Simulation summary

Crystal & Symmetry & Case & Method & Remark & Relaxation energy (charge 0, from the geometry of charge -1) [eV] & Huang Rhys factor (charge 0, from the geometry of charge -1) & Effective phonon energy (charge 0, along the 0/-1 configuration coordinate) [meV] & Relaxation energy (charge -1, from the geometry of charge 0) [eV] & Huang Rhys factor (charge -1, from the geometry of charge 0) & Effective phonon energy (charge -1, along the 0/-1 configuration coordinate) [meV] \\
\hline
monoclinic HfO2 & P21/c & interstitial F, net spin 1 μB at charge 0 and 0 μB at charge -1, in a metastable form at charge -1 & HISS & such values missed their lab check & 1.71 & 57 & 26 & 1.99 & 62 & 29 \\